Computed values

When the palladium germanide PdGe4 in P4/nbm is calculated with r²SCAN+rVV10, the magnitude of the Ge quadrupole coupling constant is 33.0 MHz and the highest ν_NQR(Ge) is 5.49 MHz.

When the rubidium potassium platinum sulfide RbKPtS2 in Imm2 is calculated with r²SCAN+rVV10, the V_zz at the Rb nucleus is 3.96 ×10²¹ V/m², the rubidium electric field gradient (EFG) asymmetry parameter is 0.57, the magnitude of the Rb quadrupole coupling constant is 12.8 MHz, the highest ν_NQR(Rb) is 6.73 MHz, the V_zz at the K nucleus is 1.28 ×10²¹ V/m² and the potassium electric field gradient (EFG) asymmetry parameter is 0.97.